Computed values

- N-Nb2O5 (C2/m, monoclinic): DD-r2SCANH with spin-orbit coupling calculated band gap 3.69 eV; vs lab value: Nb2O5 (amorphous): band gap 3.4 eV
- Na3O(N3) (P4/mbm): HSE06 calculated band gap 3.47 eV
- triclinic Cs4Co2VReN7 (P-1, triclinic): r2SCAN calculated band gap 0.44 eV
- PbSc2S4 (Fd-3m): r2SCAN+rVV10 calculated band gap 1.32 eV
- tetragonal Li7TlAg32F40 (P4, tetragonal): HSE06 calculated band gap 1.24 eV
- Sn2Te5 (C2/m): G0W0 with spin-orbit coupling calculated band gap 0.41 eV
- Sc2Ru2In (P4/mbm): r2SCAN calculated band gap 0.00 eV
- orthorhombic Ac3AlO6 (Cmc21, orthorhombic): HSE06 calculated band gap 5.18 eV
- GdY2In3O9 (P63cm): r2SCAN calculated band gap 2.43 eV
- hexagonal GaWO3(OH)3 (P63, hexagonal): HSE06 calculated band gap 5.00 eV
- monoclinic La2CeYTi2O10 (Pm, monoclinic): r2SCAN calculated band gap 0.15 eV
- orthorhombic Cu2Si3O7 (Cmc21, orthorhombic): r2SCAN+U+rVV10 calculated band gap 2.62 eV
- Au2SiO3 (C2/c): r2SCAN calculated band gap 1.65 eV
- tetragonal Mg15O14 (P4/mmm, tetragonal): r2SCAN calculated band gap 0.00 eV
- monoclinic Ca4Ni3O10 (C2/m, monoclinic): HSE06 calculated band gap 2.59 eV
- tetragonal Ba4Fe2Hf2O11 (P4/mmm, tetragonal): r2SCAN calculated band gap 1.78 eV